GW (G0W0 from PBE) gives WZ AlAs a computed E_gap of 2.31 eV. As measured, AlAs (F-43m) has a band gap of 2.15 eV (300 K).
HSE06@PBE predicts that Al3 As1 P2 (space group Imm2) (uniaxial strain ε = -1.5% along [001]) has a computed E_gap of 2.08 eV.
vdW-DF-C09 gives CdZnS2 (space group R-3m) (on the lattice of CdZnSe2) (remark: doubtful: the gap is so narrow that the bands may be crossed or inverted) a computed E_gap of 0.02 eV.
DFT-PBEsol gives Li2FeP2S6 (space group P312) (+1% biaxial strain in the (0001) plane) a computed E_gap of 0.00 eV.
DFT-r2SCAN gives MnRhAs (space group P-62m) a computed E_gap of 0.00 eV.
DFT-r2SCAN predicts that B6 Mo5 (space group Cmmm) (-1.5% (001) biaxial strain) has a computed E_gap of 0.00 eV.
DFT-HSE06 predicts that Se8 Si1 Ti3 (space group C2/m) has a computed E_gap of 0.00 eV.
DFT-PBEsol predicts that SnPtS2Se2 (space group Imm2) has a computed E_gap of 0.41 eV.